First-principles data

- Ba2SbAs (Cm): r2SCAN+rVV10 bare plasma frequency ω_pl 0.21 eV, root-mean-square Fermi velocity 2.05 ×10⁵ m/s, minimum plasma frequency 0.16 eV, plasma frequency along the direction where it is highest 0.27 eV
- LiAc6Si2S14 (P3): r2SCAN+rVV10 per-atom electron population of the occupied Ac(6d) states 1.8, per-atom electron population of the occupied Ac(5f) states 0.5, band center ε_5f − E_F of occupied Ac states -2.40 eV, per-atom electron population of the occupied Si(3p) states 2.2, per-atom electron population of the occupied S(3p) states 4.6, band center ε_3p − E_F of occupied S states -1.74 eV
- TiNiZn2 (F-43m): r²SCAN Ti 3d contribution to N(E_F) in states per eV per Ti atom 1.04, Ni 3d contribution to N(E_F) in states per eV per Ni atom 0.33, Zn 3d contribution to N(E_F) in states per eV per Zn atom 0.015
- Hf2CoRhAs2 (Pm): r²SCAN m_e* along a 1.3 m₀, electron effective mass along [010] 2.1 m₀, out-of-plane (⊥ ab) electron effective mass m* 9.4 m₀
- Ba2Au6AlSi (Immm): r²SCAN bare plasma frequency ω_pl 4.34 eV, root-mean-square Fermi velocity 7.76 ×10⁵ m/s, ρλ 21.0 ×10⁻¹⁶ Ω m², minimum plasma frequency 4.28 eV, plasma frequency along the direction where it is highest 4.39 eV, electrical resistivity times electron mean free path (ρ·λ) for transport along the best axis 20.4 ×10⁻¹⁶ Ω m²
- CaSnI4 (C2/m): r2SCAN+rVV10 theoretical smallest direct band-gap energy E_g,dir 2.54 eV, theoretical band gap including spin-orbit coupling 2.27 eV
- ThAgAsO (P4/nmm): r2SCAN shifted to the HSE06 gap refractive index n (λ → ∞) 3.59, high-frequency dielectric constant 12.9, refractive index at 589 nm 4.27, Δn (long-wavelength limit) 0.279, Δn at 589 nm 0.220, direct-transition absorption onset at α = 1 × 10⁴ cm⁻¹ 0.72 eV
- BaCaCuF6 (Imma): r2SCAN+U net magnetization 0.00 μB/atom